Computed values

formula  system  method  mean Bader charge of Ca [e]  mean Bader charge of Zr [e]  mean Bader charge of O [e]
Ca-doped antipolar orthorhombic Pbca ZrO2 with 3.12% Ca on the cation sites and 1.56% charge-compensating O vacancies on the O sites  epitaxially strained to the (001) plane of the polar phase at -2% biaxial strain, in its own lowest-energy orientation, single Zr31CaO63 SQS  r²SCAN+rVV10  1.58  2.68  -1.35